Simulation summary

We ran r2SCAN on Mg5PtAu4 (P4/mmm) and found that its ε_2^inter(0.5 eV) is 60, its ε_2^inter(0.75 eV) is 41, its ε_2^inter(1 eV) is 31, its ε_2^inter(1.25 eV) is 23, its ε_2^inter(1.5 eV) is 26 and its ε_2^inter(2 eV) is 11.
We ran r2SCAN on ScCu₂Rb₂S₄ (C2/m, no. 12) and found that its Cu–S nearest-neighbor distance is 2.31 angstrom, its Sc–S nearest-neighbor distance is 2.60 angstrom and its Rb–S nearest-neighbor distance is 3.32 angstrom.
When ordered Hf₀.₅Zr₀.₅B₂ (P6/mmm, no. 191) is calculated with r2SCAN, the plasma frequency ω_p is 4.63 eV, the rms band velocity at the Fermi level is 9.83 ×10⁵ m/s, the product of resistivity and mean free path is 23.1 ×10⁻¹⁶ Ω m², the smallest principal plasma frequency is 4.32 eV, the largest intraband plasma frequency is 4.77 eV and the ρλ product along the best axis is 21.6 ×10⁻¹⁶ Ω m².
We ran r2SCAN on Y₄CaS₄ (C2/m, no. 12) and found that its plasma frequency ω_p is 2.78 eV, its rms band velocity at the Fermi level is 3.62 ×10⁵ m/s, its product of resistivity and mean free path is 24.6 ×10⁻¹⁶ Ω m², its smallest principal plasma frequency is 2.43 eV, its largest intraband plasma frequency is 3.13 eV and its ρλ product along the best axis is 19.1 ×10⁻¹⁶ Ω m².
We ran r2SCAN on Ga₃In₄Ba₂Ge (P-4m2, no. 115) and found that its occupation n_4p per Ge atom is 2.9 and its centre of gravity of the occupied Ge 4p states with respect to the Fermi energy is -2.91 eV.
We ran r2SCAN on Sr₃Si₄P₆ (P2₁/m, no. 11) and found that its mean Bader atomic volume of strontium is 19.5 Å3, its mean Bader atomic volume of silicon is 11.6 Å3 and its mean Bader atomic volume of phosphorus is 31.5 Å3.
When VTl₂Br₂Cl₄ (C2/m, no. 12) is calculated with r2SCAN+U+rVV10, the energy separation to the next valence band of the same spin is 0.03 eV.
We ran r2SCAN+rVV10 on AuBa₂Se (Cmcm, no. 63) and found that its absorption cross section per unit volume of a small sphere in water from 400 to 700 nm is 10 μm²/μm³ and its absorption cross section per unit volume of a small sphere in water from 700 to 1350 nm is 18 μm²/μm³.